First-principles data

[HSE] PtPd2Al (space group Fmmm): electronic DOS in a window of about ±0.4 eV centered on the Fermi energy = 0.396 states/eV per atom